DFT results

- Ag2 Be1 Sn1 Te4 [I4̄]: r²SCAN r2SCAN high-frequency relative permittivity 10.77
- Bi3 In1 Zr5 [P6₃/mcm], (101̄0) slab: r²SCAN surface energy per unit area 0.96 J m⁻²
- Ga4 Pd6 Sr1 [P6̄m2]: r²SCAN+rVV10 V/N 16.5 Å^3/atom
- Bi1 Ca1 Ru1 [P4/nmm]: r²SCAN magnetic moment per atom 0.00 Bohr magnetons per atom
- Hf3NbB4 [Amm2]: r²SCAN B0 217 GPa
- O12 Sb4 Zr3 [Ccc2]: derived from HSE06, and from the study of self-trapping (r²SCAN, with the carrier's self-interaction removed), with any spin-orbit correction theoretical Eg (incl. any SOC shift) − small electron polaron level depth 1.02 eV
- CdSb4Te7 [P-3m1]: HSE06 theoretical minimum direct band gap 0.31 eV, theoretical electronic band gap Eg with SOC included 0.07 eV
- Mn2 O7 Sm2 [Fd3̄m]: r²SCAN (remark: 4f moments left out) magnetic moment per atom 0.55 Bohr magnetons per atom